Simulation summary

crystal	case	method	remark	z coordinate relative to the highest non-hydrogen atom of the slab without adsorbate [Å]
hydroxylated monoclinic HfO2(-111), with 2.3 terminal OH and 2.3 bridging OH per nm²	F atom (bonded to Ta, and to Hf of the surface; F-Ta 2.19 Å, F-surface Hf 2.10 Å) of intact adsorbed TaF5, coverage 0.76 per nm²	r²SCAN+rVV10	partly dissociated, with a bond stretched by over 18%; a bond of the surface opens	0.0
adsorbate-free Cu(111)	N atom (bonded to 2 C and Ti; N-C 1.45 to 1.46 Å, N-Ti 1.91 Å) of intact adsorbed Ti(NMe2)4, surface concentration Γ = 0.67 nm⁻²	r²SCAN+rVV10	-	2.9
adsorbate-free Pt(111)	O atom (in C12H9Co2O6; bonded to C; O-C 1.14 Å; one of 2 alike) of reacted dicobalt hexacarbonyl tert-butylacetylene (split into C12H9Co2O6 (on Pt) and H (on Pt)), surface concentration Γ = 0.94 nm⁻²	r²SCAN+rVV10	other products may be lower	5.0
bare GaAs (110) substrate	F atom (bonded to Ga of the surface; F-surface Ga 1.77 Å) of reacted NF3 (split into FN (on As and Ga) and 2 × F (on Ga)), surface concentration Γ = 0.74 nm⁻²	r²SCAN+rVV10	other products may be lower	1.0
bare GaN(10-10)	C atom (in C5HF6O2; bonded to 3 F and C; C-F 1.34 to 1.35 Å, C-C 1.56 Å) of reacted hexafluoroacetylacetone (enol) (split into C5HF6O2 (on Ga and N) and H (on N)), coverage 1.01 per nm²	r²SCAN+rVV10	other products may be lower	2.4
bare C54-TiSi2(001)	C atom (bonded to H and 2 C; one of 4 alike) of intact adsorbed RuCp2, coverage 0.64 per nm²	r²SCAN+rVV10	the thin slab distorts; the surface is metastable, as it has a lower form; partly dissociated, with a bond stretched by over 18%; a bond of the surface opens	2.5
(2×2)-O/Ru(0001) (0.25 ML, hcp hollow)	F atom (in F5W; bonded to W; F-W 1.87 Å) of the adsorbed product of the step WF6 → WF5* + F*, surface concentration Γ = 0.99 nm⁻²	r²SCAN+rVV10	the product may have lower forms	3.0
TiN(111), with a full layer of NH in the places of the next N	C atom (bonded to 3 F and C; C-F 1.34 to 1.37 Å, C-C 1.49 Å) of intact adsorbed hexafluoroacetylacetone (enol), coverage 1.08 per nm²	r²SCAN+rVV10	an idealized termination; a bond of the surface opens	3.6
bare W(110)	F atom (bonded to W; F-W 1.87 Å) of intact adsorbed WF6, coverage 0.88 per nm²	r²SCAN+rVV10	at best metastable, as a reacted form is lower	4.1